Formula & Symmetry & Theory & Mean atomic volume [Å³/atom] \\
\hline
EuFe₄P₂ & P4₂/mnm & PBE+U & 13.3 \\
Be₃HgS₂Se₂ & Pmm2 & LDA & 17.4 \\